[HSE06 hybrid DFT] Pd6CuGa in P4/mmm, neutral Pd vacancy (site 1 of 2), 32-atom cell, from the pure elements (remark: doubtful: it includes the strain energy of another functional's geometry): formation energy = 1.12 eV
[r2SCAN meta-GGA] Hf4CN3 in P-3m1: formation energy = -1.63 eV per atom
[PET-MAD-S 1.6 (machine-learned potential)] Zr₂Ge in I4/mcm, #140: lowest optical phonon at the zone centre (negative if imaginary) = 110.1 cm⁻¹
[HSE06 hybrid DFT] BaNbAs in P4/nmm, #129: density of states within about 0.4 eV of the Fermi level = 0.330 states/eV per atom
[DFT (PBEsol)] Ta₃B₂As in P6₃/mmc, #194: density of states within about 0.4 eV of the Fermi level = 0.218 states/eV per atom
[r2SCAN+rVV10] ZrPt₂Se₅Te in Cm, #8, 2D sheet, 3 layers (remark: doubtful): ionization energy = 5.07 eV
[r2SCAN meta-GGA] Ca₂ScPt₄Al₃ in P4̄m2, #115, neutral point defect Sc_Al (8-fold site), 30-atom cell, from the pure elements: formation energy = 0.42 eV
[MACE-MPA-0+D3(BJ) (machine-learned potential)] Mg₄HgSeTe₄ in Imm2, #44: volume = 32.2 Å³ per atom